DFT results

When MgIn12Bi6 (R-3m) is calculated with r²SCAN+rVV10, the unscreened plasma energy of free electrons is 4.30 eV, the least unscreened plasma energy over polarisations is 4.00 eV, the lowest plasmon is 11.44 eV, the plasmonic quality −ε1/ε2 at 633 nm is 1.1, the sunlight absorbed by an opaque piece is 20 % and the daylight through a 10 nm film is 16 %. We ran r²SCAN+rVV10 on Bi3SbSe6 (P2_1/m) and found that its hole density of states mass is 2.3 m_e, its effective density of valence states at 300 K is 8.5e+19 per cm³ and its distance to the next valence band is 0.07 eV. When Zr2Ti3Ir (R-3m) is calculated with r2SCAN (remark: metallic, and in good metals electrons carry most of the heat), the electronic thermal conductivity by Wiedemann Franz at 300 K is 13 W/(m K), the bulk over shear modulus is 2.47, the longitudinal sound speed is 5.28 km/s, the transverse sound speed is 2.71 km/s, the mean sound speed is 3.03 km/s, the Debye temperature is 342 K and the minimum lattice thermal conductivity is 0.86 W/(m K). We ran r²SCAN+rVV10 on Tl2CeAg2Te4 (C2/m) and found that its gap slope with pressure is 24.6 meV/GPa, its calculated gap slope with log volume is -0.86 eV, its calculated least direct gap slope with log volume is -0.96 eV and its hydrostatic bulk modulus is 34.8 GPa. We ran HSE06 on NaBiRhO4 (Imma) and found that its calculated band gap is 0.0 eV. We ran r2SCAN on Sr2Mg12Au7 (P-6) and found that its shear modulus is 19.3 GPa, its Young's modulus is 52.3 GPa, its Poisson ratio is 0.35, its density is 6.76 g/cm³, its hydrostatic bulk modulus is 59.9 GPa and its universal anisotropy index is 0.84. When CoSn(BO3)2 (R-3) is calculated with r²SCAN+U, the gap slope with pressure is 21.6 meV/GPa, the calculated gap slope with log volume is -3.50 eV, the calculated least direct gap slope with log volume is 0.03 eV, the log moment slope with log volume is -0.01 and the hydrostatic bulk modulus is 162 GPa. We ran r²SCAN+U shifted to the HSE06 gap on orthorhombic NdFeO3 and found that its refractive index at 589 nm (along a) is 2.31, its refractive index at 589 nm (along b) is 2.27 and its refractive index at 589 nm (along c) is 2.31. When LaEu2SnN (P4/mmm) is calculated with r²SCAN+rVV10, the electrons per atom (filled shells, La 5d) is 1.8, the band centre from the Fermi level (filled shells, La 5d) is -2.05 eV, the electrons per atom (filled shells, La 4f) is 0.2, the band centre from the Fermi level (filled shells, La 4f) is -1.78 eV, the electrons per atom (filled shells, Eu 5d) is 1.4 and the band centre from the Fermi level (filled shells, Eu 5d) is -2.13 eV. When Ca3InAs2N (Immm) is calculated with r2SCAN, the states at the Fermi level is 0.005 per eV per atom. We ran r2SCAN on CrB-type LuGa and found that its log moment slope with log volume is -0.45 and its hydrostatic bulk modulus is 79.0 GPa. When Sc2PdGa2 (P4/mbm) is calculated with r2SCAN, the elastic constant (C11) is 153 GPa, the elastic constant (C12) is 106 GPa, the elastic constant (C13) is 68.1 GPa, the elastic constant (C33) is 146 GPa, the elastic constant (C44) is 73.0 GPa and the elastic constant (C66) is 72.4 GPa. When YMn2GaC (Cmcm) is calculated with r2SCAN, the largest spin moment within a sphere is 2.55 μB and the best other order less best altermagnet is -127 meV per magnetic atom. We ran r2SCAN on Pt4Cu5Ge (P-1) and found that its electrons per atom (filled shells, Ge 4p) is 2.9 and its band centre from the Fermi level (filled shells, Ge 4p) is -5.20 eV. We ran r2SCAN on TiCoPdSn (I-4m2) and found that its formation energy is -0.4 eV per atom. When LaMgAuSi2 (I-4m2) is calculated with r2SCAN, the states at the Fermi level per eV per atom of its element (La 5d) is 0.46, the states at the Fermi level per eV per atom of its element (La 4f) is 0.13, the states at the Fermi level per eV per atom of its element (Au 5d) is 0.079 and the states at the Fermi level per eV per atom of its element (Si 3p) is 0.22. We ran r2SCAN on Ni2RhPt (I4/mmm) and found that its electrons per atom (filled shells, Ni 3d) is 8.7, its band centre from the Fermi level (filled shells, Ni 3d) is -2.15 eV, its electrons per atom (filled shells, Rh 4d) is 8.3, its band centre from the Fermi level (filled shells, Rh 4d) is -2.81 eV, its electrons per atom (filled shells, Pt 5d) is 9.0 and its band centre from the Fermi level (filled shells, Pt 5d) is -3.79 eV. We ran r2SCAN on LaRhPtGa2 (P4/nmm) and found that its width of hyperbolic range is 0.00 eV and its mean interband ε2 from 800 to 2500 nm is 34. When SrCuTeF (P4/nmm) is calculated with r2SCAN, the gap slope with pressure is -19.5 meV/GPa, the calculated gap slope with log volume is 1.09 eV, the calculated least direct gap slope with log volume is 1.09 eV and the hydrostatic bulk modulus is 56.1 GPa. We ran HSE06 on Pd2GaTe3 (P-3m1) and found that its calculated band gap is 0.0 eV. We ran r2SCAN on Sc2HfGa2 (P4/mbm) and found that its nearest neighbours (Ga–Ga) is 2.61 Å, its nearest neighbours (Sc–Ga) is 2.76 Å and its nearest neighbours (Hf–Ga) is 2.96 Å. When Cs3Sn2I2Cl5 (I4/mmm) is calculated with r²SCAN+rVV10, the electron mass (in the ab plane) is 0.25 m_e and the electron mass (along c) is 5.2 m_e. We ran r2SCAN on CaLa5Mg6 (Cmmm) and found that its nearest neighbours (Ca–Mg) is 3.42 Å and its nearest neighbours (La–Mg) is 3.43 Å. When Mg2Pd8In (C2/m) is calculated with r2SCAN, the colour CIELAB (L*) is 81, the colour CIELAB (a*) is 0.00, the colour CIELAB (b*) is 4 and the colour CIELAB (C*) is 4. When Ba7CaIr2O12 (R32) is calculated with HSE06, the calculated least direct gap is 1.33 eV. We ran r²SCAN+rVV10 on RbLaCdCl6 (P-31c) and found that its formation energy is -2.2 eV per atom. When MgPdRh2O6 (Cmmm) is calculated with r2SCAN, the plasma frequency is 1.72 eV, the rms Fermi velocity is 1.79 ×10⁵ m/s, the resistivity times mean free path is 33.9 ×10⁻¹⁶ Ω m², the lowest plasma frequency is 1.14 eV, the highest plasma frequency is 2.31 eV and the resistivity times mean free path along best axis is 22.4 ×10⁻¹⁶ Ω m². When CsCaICl2 (P4/mmm) is calculated with r²SCAN+rVV10, the energy above hull is 43 meV/atom, the cohesive energy is 3.79 eV/atom, the density is 3.43 g/cm³ and the formation energy with spin-orbit coupling is -2.374 eV/atom. We ran r²SCAN+U on Mg2MoO4 (P4122) and found that its electrons per atom (filled shells, Mo 4d) is 3.7, its band centre from the valence band top (filled shells, Mo 4d) is -3.62 eV, its electrons per atom (filled shells, O 2p) is 5.2 and its band centre from the valence band top (filled shells, O 2p) is -3.46 eV. We ran r²SCAN+rVV10 on C20H13BrO2S (P-1) and found that its electrons per atom (filled shells, C 2p) is 2.8, its band centre from the valence band top (filled shells, C 2p) is -5.04 eV, its electrons per atom (filled shells, H 1s) is 0.7, its band centre from the valence band top (filled shells, H 1s) is -6.12 eV, its electrons per atom (filled shells, O 2p) is 4.4 and its band centre from the valence band top (filled shells, O 2p) is -4.36 eV. We ran HSE06 on Tl3CePu2Te6 (C2/m) and found that its calculated least direct gap is 1.59 eV. When V7Os (I4/mmm) is calculated with r2SCAN, the electrons per atom (filled shells, V 3d) is 4.0, the band centre from the Fermi level (filled shells, V 3d) is -1.47 eV, the electrons per atom (filled shells, Os 5d) is 7.0 and the band centre from the Fermi level (filled shells, Os 5d) is -3.27 eV.